DFT results

- MgNi4As2 (space group P42/mnm): phonons alone in r²SCAN, at 300 K electronic mean free path ℓ at T = 300 K calculated with r²SCAN 5.4 nm
- FePd2Cu (space group P4/mmm): r²SCAN theoretical density 10.19 g/cm³, energy above the lowest-energy combination of other phases 23 meV atom⁻¹, cohesive energy of the solid 4.33 eV/atom, DOS at E_F 0.52 per eV per atom
- MnGaO3 (space group Pmma): HSE maximum atomic magnetic moment μ_max 3.31 μB, μ_0M 0.00 T, magnetic energy difference ΔE = E_other − E_FM (lowest-energy other order) -47 meV per magnetic atom
- BiCrO3 (space group R3c), wavelength: 193: HSE HSE06 refractive index at 193 nm 3.12, birefringence at 193 nm from the HSE06 band structure 0.113
- RuAsSe (space group P21/c): HSE calculated E_gap 1.83 eV
- Hg2GaC (space group P21/c): r²SCAN (remark: with spin-orbit coupling) energy above the lowest-energy combination of other phases 58 meV atom⁻¹
- BaSr2Nb4O8Te (space group P21/m), temperature: 300, mass of: Ba, mass: 40.1: Boltzmann equation in r²SCAN, with Ba's mass set to 40.1 share of κ_lat due to interband phonon tunnelling at 300 K (r2SCAN, Boltzmann equation, mass substitution on one element) 4.29 %, r2SCAN BTE 4ph share of heat-carrying phonon scattering at T = 300 K with mass substitution on one element 5.6 %, phonon mean free path at 50% cumulative lattice thermal conductivity at 300 K (BTE, r2SCAN, one element's mass changed) 16.4 nm, a-axis lattice thermal conductivity κ_lat at 300 K with mass substitution on one element (r2SCAN, phonon BTE) 9.61 W m-1 K-1, κ_l,b (300 K, BTE, r2SCAN, mass substitution on one element) 10.15 W m-1 K-1, c-axis lattice thermal conductivity at 300 K from the Boltzmann transport equation in r2SCAN with the atomic mass of one element altered 1.75 W m-1 K-1
- Cs4Cd2GeSiTe8 (space group Pca21), (011) surface: r²SCAN+rVV10 (remark: perhaps lowered by a distortion) specific surface energy 0.34 J/m²
- GaRh3O6 (space group R3), temperature: 900, bands: hse06, carriers: electrons, doping: 19: perturbation theory (r²SCAN) high-frequency dielectric constant used as input to AMSET 10.1
- Ca3La2C10 (space group Immm): r²SCAN heat of formation -0.19 eV/atom
- Li2TiMoO6 (space group R3): r²SCANh net magnetization 0.00 μ_B/atom
- LiCu2VS4 (space group P-42m), temperature: 300, mass of: V, mass: 180.9: Boltzmann equation in the hybrid HSE06, with V's mass set to 180.9 average lattice thermal conductivity at 300 K from the Boltzmann transport equation (HSE06, mass of one element changed) 7.29 W m-1 K-1, κ_L along the highest-κ_L direction with one element's mass modified (BTE, HSE06, 300 K) 9.34 W m-1 K-1, HSE06 Boltzmann-transport lattice thermal conductivity κ_l along the poorest-conducting direction at 300 K after mass substitution on one element 3.19 W m-1 K-1, ratio of maximum to minimum directional lattice thermal conductivity at 300 K from the Boltzmann transport equation with HSE06 and a modified atomic mass for one element 2.93, average isotopically pure lattice thermal conductivity at 300 K (BTE, HSE06, atomic mass of one element changed) 7.33 W m-1 K-1, mean frequency-normalised phonon broadening at 300 K from HSE06 Boltzmann transport with one element's atomic mass artificially changed 2.12 %